DFT results

crystal  system  method  remark  result
Ge  Si-vacancy complex (V_Ge–Si_Ge), net spin 1 μB at charge -1 and 2 μB at charge -2  DD-r2SCAN  the spin is unsure; the pair isn't bound at some charges  generalised configuration coordinate offset ΔQ between the -1 and -2 charge states 1.92 amu^½ Å; maximum ionic displacement between the -1 and -2 charge states 0.10 Å
MgO  Ga on the Mg site (Ga_Mg), net spin 0 μB at charge +1 and 1 μB at charge 0  HISS  one charge is never the lowest (negative U)  generalised configuration coordinate offset ΔQ between the +1 and 0 charge states 1.69 amu^½ Å; maximum ionic displacement between the +1 and 0 charge states 0.17 Å
c-In2O3  complex formed by an In monovacancy and Zn on the In site (V_In–Zn_In), on the In site with 6 O neighbours at a mean 2.18 Å and the In site with 6 O neighbours at a mean 2.19 Å, net spin 4 μB at charge +2 and 3 μB at charge +1  DD-r2SCAN  the same atoms are lower as another defect; the spin is unsure  generalised configuration coordinate offset ΔQ between the +2 and +1 charge states 3.07 amu^½ Å; maximum ionic displacement between the +2 and +1 charge states 0.17 Å
α-Al2O3  Na on the Al site (Na_Al), net spin 2 μB at charge 0 and 1 μB at charge -1  HISS  -  generalised configuration coordinate offset ΔQ between the 0 and -1 charge states 1.54 amu^½ Å; maximum ionic displacement between the 0 and -1 charge states 0.15 Å
O_i near the a-HfO2/a-InGaZnO4 interface  5.5 Å into the amorphous HfO2 from interface 2, bonded to 2 Hf + 1 O at charge +2, bonded to 3 Hf at charge -2  HSE06  one site in one model; a metastable level; the defect moves or rebonds away from this site; its depth differs with its charge; this method missed its lab check; includes rebonding  mass-weighted structural difference between the equilibrium geometries in charge states +2 and +1 12.1 amu^½ Å
O vacancy near the o-HfO2(100)/a-Al2O3 interface  4.6 Å into the orthorhombic HfO2 from interface 2, at a site bonded to 3 Hf  HSE06  one site in one model; this method missed its lab check; includes rebonding  mass-weighted structural difference between the equilibrium geometries in charge states 0 and -2 8.3 amu^½ Å
C-type Y2O3  Ni on the Y site (Ni_Y), on the Y site with 6 O neighbours at a mean 2.28 Å, net spin 2 μB at charge -1 and 1 μB at charge -2, in a metastable form at charge -1  HSE06  -  generalised configuration coordinate offset ΔQ between the -1 and -2 charge states 6.24 amu^½ Å; maximum ionic displacement between the -1 and -2 charge states 0.75 Å
Si  C interstitial (C_i), net spin 0 μB at charge 0 and 1 μB at charge -1  HISS  -  generalised configuration coordinate offset ΔQ between the 0 and -1 charge states 1.54 amu^½ Å; maximum ionic displacement between the 0 and -1 charge states 0.26 Å